DFT results

r2SCAN meta-GGA run on (1 0 0)-oriented Ag1 Sn3 Te4 surface [Pm3̄m] finished: surface energy σ = 0.2 J/m²
r2SCAN meta-GGA run on (1 0 1̄)-oriented Ni1 Pd2 Te2 surface [P2₁/m], nonmagnetic calculation finished: surface energy σ = 0.6 J/m²
r2SCAN meta-GGA run on (0 1 1̄)-oriented Cd21 Ni1 Se22 surface [P1̄], nonmagnetic calculation (remark: perhaps lowered by a distortion) finished: surface energy σ = 0.4 J/m²
r2SCAN meta-GGA run on (0 1 0)-oriented Ni1 Pd5 Ti2 surface [Cmcm], nonmagnetic calculation finished: surface energy σ = 2.0 J/m²
r2SCAN meta-GGA run on YGe2 [Cmcm], (021) surface finished: surface energy σ = 0.9 J/m²
r2SCAN+rVV10 run on (101̄1)-oriented Ar1 Hg1 Xe34 surface [P6̄m2] finished: surface energy σ = 0.1 J/m²
r2SCAN+rVV10 run on (1 0 0)-oriented Ir1 Pr3 Te4 surface [Cc] finished: surface energy σ = 0.8 J/m²
r2SCAN meta-GGA run on GeS2 [Ibam], (310) surface finished: surface energy σ = 0.0 J/m²